Calculations on Si at the Σ5 (001) twist grain boundary in fcc Ir (optimal segregation site, A = 0.74 nm² per solute atom) with r2SCAN meta-GGA yield a minimum Si-Ir distance from the solute of 2.37 Å, a net atomic charge of the Si solute (Bader) of 1.20 e and a V_Vor(Si solute) of 14.3 Å³.